W Σ7 (321)[-111] symmetric tilt GB (bcc) containing B (one solute atom per 0.94 nm²) was studied in DFT (r2SCAN) (remark: this method missed its lab check), where its segregation energy from an interstitial site in bulk W (negative if bound) (most stable site) equals -3.54 eV.